Simulation summary

HfCu2Si2 (100) surface (I4/mmm), 7.4 Å slab; r²SCAN; surface energy: 1.87 J/m²
LaScHfPt2 (I-4m2); r²SCAN; electronic DOS in a window of about ±0.4 eV centered on the Fermi energy: 0.816 states/eV per atom
Cd5OS4 (I-4m2); HSE; lattice parameter a: 4.082 angstrom; lattice parameter c: 27.92 angstrom
Nb5AlSn2 (I4/mcm), (101) surface, 11.6 Å film; HSE; computed band gap Eg: 0.00 eV
AgAl6 (R-3m), Pb at the Ag position, 1/4 substitution; r²SCAN; electronic DOS in a window of about ±0.4 eV centered on the Fermi energy: 0.335 states/eV per atom
TiW2MoAl12 (Pmm2); HSE; electronic DOS in a window of about ±0.4 eV centered on the Fermi energy: 0.287 states/eV per atom
Li2Cu2TeO6 (C2/m), Hg at the Li position, 1/8 substitution; r²SCAN; lattice parameter a: 5.770 angstrom; unit-cell edge length b: 8.659 angstrom; lattice parameter c: 5.449 angstrom; mean dopant–neighbour distance over the 4 closest atoms: 2.272 angstrom; relative change in mean atomic volume: 5.130 %
Ta2O5 (Cmmm), neutral O vacancy (site 2 of 3), calculated in a cell of 28 atoms; GGA-PBEsol; computed widest gap in the density of states around EF: 1.571 eV; computed E_gap (HOMO-LUMO): 0.551 eV [lab value: undoped Ta2O5 (phase not stated): band gap = 4.2 eV (300 K)]
rhombohedral BiFeO3 (R3c), Cr substituting for Fe, 1 in 6; BEEF-vdW; total spin moment ms of the cell: 2 Bohr magnetons; largest atomic spin magnetic moment: 3.779 Bohr magnetons
Cr3Si-type V3Ni, Bi at the vanadium position, 1/24 substitution; N12 (remark: doubtful: it includes the strain energy of another functional's geometry); substitution energy E_sub: 1.30 eV
FrLiHgS2 (I-4m2); GGA-PBEsol (remark: doubtful); static k value: 13.8
ScHf2Al9 (P4/mmm), neutral Al vacancy (site 4 of 4), 24-atom cell, from the pure elements; r²SCAN; formation enthalpy: 1.44 eV